{"compound": "CoSi2", "space_group": "Fm-3m", "system": "Ti on Co's site, rich limits set by the pure elements or spontaneous vacancies, ignoring other compounds", "method": "optB86b-vdW on r2SCAN geometries", "remark": "not checked against measurements", "solution energy (Co-rich, Ti from bulk Ti) [eV]": 2.18, "solution energy (Si-rich, Ti from bulk Ti) [eV]": 0.84}
{"compound": "splitting of adsorbed SiClF into adsorbed SiCl and one fluorine adatom on the silicon-terminated (101̄1) plane of hexagonal MoSi₂", "method": "rev-vdW-DF2", "F-Si distance in the transition state (breaking bond) [Å]": 1.75, "magnitude of the transition state's imaginary frequency (rigid slab) [cm-1]": 46, "net Bader charge on the adsorbate in the transition state [e]": -0.40, "zero-point correction to the forward barrier [eV]": -0.02}
{"compound": "clean Ru(0001) surface", "system": "dicarbonyl(cyclopentadienyl)cobalt adsorbed on a full inhibitor layer of butanethiol (bound by BuSH → C4H9S* + ½ H2; 5.7 per nm²), less one molecule per cell,, 1.57 nm² supercell", "method": "rev-vdW-DF2//r2SCAN+rVV10", "remark": "not checked against measurements; it binds more strongly between the inhibitors", "molecular adsorption energy (negative if bound) [eV]": -0.41}
{"compound": "gas-phase reaction BH2(tBu) → BH3 + Me2C=CH2", "method": "CCSD(T)//PBE0-D3(BJ)", "remark": "the same calculation in ωB97M-V missed its lab check; the saddle lies below the separated products", "activation enthalpy at 298 K (one step) [kJ/mol]": 78.9}